Simulation summary

compound  symmetry  case  experimental value  functional  remark  result
tantalum niobium molybdenum carbide Ta5Nb2MoC8  C2/m, no. 12  neutral B_i, 32-site supercell, all Δμ = 0 relative to the elemental phases  -  HSE  doubtful: it includes the strain energy of another functional's geometry  E_f 2.6 eV
calcium gallium oxide Ca2Ga2O5  Ima2, no. 46  Co_Ga (4-fold site), 12.5% Co-doped  -  HSE  -  lattice constant a 14.61 Å; unit-cell parameter b 5.562 Å; c 5.363 Å; average nearest-neighbor distance at the 4-coordinate dopant site 1.865 Å; change in average atomic volume 0.035 %
gold copper gallium sulfide AuCu2GaS4  I-42m, no. 121  neutral S_i, 32-site supercell, all Δμ = 0 relative to the elemental phases  -  r²SCAN  -  E_f 1.3 eV
TiVNi2Ge4  I4/mmm  -  -  LDA  -  D(E) averaged from about 0.4 eV below to about 0.4 eV above EF 0.734 states/eV per atom
Ni2Cu13  P-1  (100) surface, 8.1 Å film  -  SOGGA  doubtful: it includes the strain energy of another functional's geometry  surface energy per unit area 2.2 J/m²
hafnium zinc cobalt nitride Hf6Zn5CoN2  Ima2, no. 46  middle pair  -  r²SCAN  -  minimum distance between the two cobalt atoms 4.277 Å
intermetallic Mg14YSn  P-6m2, no. 187  neutral Va_Mg (next to 10 Mg and 2 Y), simulation box of 32 atoms  -  rMS-RPBEl  -  D(E) averaged from about 0.4 eV below to about 0.4 eV above EF 0.520 states/eV per atom
TaIrCo  P63/mmc  -  -  GAM  -  stiffness matrix element C33 565.2 GPa; stiffness matrix element C44 113.0 GPa; ν_VRH 0.271
NaAgIn2Te4  I-42m  -  -  GGA-PBEsol  -  lowest q = 0 optical phonon frequency ν_opt (minus sign if imaginary) 27.81 1/cm
orthorhombic FeLuO3  Pnma, no. 62  (100) slab, film thickness 11.0 Å  -  optPBE-vdW  doubtful: it includes the strain energy of another functional's geometry  surface energy per unit area 1.3 J/m²
zinc tantalate (ZnTa2O6)  C2/m, no. 12  -  -  r²SCAN  -  Ta–neighbour distance averaged over the 4 closest atoms 1.911 Å
intermetallic TiNi3Zn2  P-3m1, no. 164  Co_Ni (next to 1 Ti and 7 Zn), 16.7% Co-doped  -  r²SCAN  -  D(E) averaged from about 0.4 eV below to about 0.4 eV above EF 0.686 states/eV per atom
barium silver silicide BaAgSi  Immm, no. 71  (100) slab, film thickness 8.9 Å  -  BLYP  doubtful: it includes the strain energy of another functional's geometry  surface energy per unit area 0.6 J/m²
ordered Cd0.25Hg0.75Se0.5Te0.5  R3m, no. 160  (11-20) slab, film thickness 11.2 Å  -  r²SCAN  -  mean nearest-neighbour distance 2.695 Å; geometric slab thickness excluding atomic radii 9.867 Å; shortest interatomic distance 2.602 Å
BaNi4O8  R-3m  Mn substituting for Ni (site 1 of 2), 1 in 8  -  HSE  doubtful: it includes the strain energy of another functional's geometry  ΔE_sub -4.0 eV
intermetallic SrCa2Zn2  I4/mmm, no. 139  Ni_Zn, 10% Ni-doped  -  OFR2  -  D(E) averaged from about 0.4 eV below to about 0.4 eV above EF 0.896 states/eV per atom
InGaAl2P4  Amm2  Ti substituting for In, 1 in 4  -  GGA-PBEsol  -  ΔE_sub 0.1 eV
ordered AgZnIn0.5Ga0.5S3  P1, no. 1  -  -  HSE  -  calculated VBM–CBM gap 1.8 eV
magnesium sesquicarbide (Mg2C3)  C2/m, no. 12  W_Mg, 1-in-16 replacement  -  LDA  doubtful: it includes the strain energy of another functional's geometry  ΔE_sub 2.9 eV
intermetallic Pt2Sn  I4/mmm, no. 139  (100) slab, film thickness 5.9 Å  -  HSE  -  calculated VBM–CBM gap 0.0 eV
hafnium disilicide (HfSi2)  C2/c, no. 15  -  -  GAM  doubtful: it relaxed to a cell whose proportions differ from the given one's by over 8%  D(E) averaged from about 0.4 eV below to about 0.4 eV above EF 0.264 states/eV per atom
Hf4ZrSe10  C2/m  neutral Hf vacancy (site 2 of 2), 45-atom cell, from the pure elements  -  r2SCAN+D3(BJ)  doubtful: the cell, or its vacuum, may be too small for this result  E_f 7.5 eV
Sr2AuIn7  P4mm  -  -  HSE  -  D(E) averaged from about 0.4 eV below to about 0.4 eV above EF 0.250 states/eV per atom
LiNbO3-type zinc metagermanate  R3c, no. 161  Rh_Ge, 1-in-8 replacement  -  r2SCAN+D3(BJ)-ATM  -  calculated maximum bandgap in the neighbourhood of the Fermi energy 1.696 eV; calculated occupied-unoccupied gap 0.292 eV
intermetallic Hf2Co4Ga3  C2/m, no. 12  (010) slab, film thickness 4.3 Å  -  HSE  -  calculated VBM–CBM gap 0.0 eV
CsCl-type RhSm  -  (110) slab, film thickness 4.8 Å  -  PBEsol+SOC  -  total magnetic moment per atom 2.7 Bohr magnetons per atom
CMoNTa  P3m1, no. 156  neutral Va_Mo (site 2 of 2), simulation box of 32 atoms  -  GGA-PBEsol  -  D(E) averaged from about 0.4 eV below to about 0.4 eV above EF 0.374 states/eV per atom
ordered Na0.75Li0.25H3Si2O6  P1, no. 1  -  -  r²SCAN  -  max. Γ phonon freq. (computed cell) 3676 1/cm; alloy formation enthalpy from the Fdd2 parent compounds NaH3Si2O6 and LiH3Si2O6 0.262 meV atom⁻¹
MgCdSSe  Pm  (010) surface, 10.4 Å film  -  r²SCAN  -  surface energy per unit area 0.5 J/m²
digallium pentatelluride (Ga2Te5)  Cmc21, no. 36  -  Ga2Te5 (tetragonal, I4/m): density = 5.85 g/cm³  HSE06+D3  -  lattice constant a 4.151 Å; unit-cell parameter b 16.16 Å; c 13.62 Å; density 5.653 g/cm³; mean nearest-neighbour distance 2.659 Å; mean interlayer distance 6.808 Å
intermetallic Y2RuFe3  P63/mmc, no. 194  (10-10) slab, film thickness 13.1 Å  -  PET-OMat-S (machine-learned potential)  -  surface energy per unit area 1.2 J/m²
intermetallic Ti2Ni3Cu3  R32, no. 155  (10-10) slab, film thickness 3.9 Å  -  HISS  -  D(E) averaged from about 0.2 eV below to about 0.2 eV above EF 0.373 states/eV per atom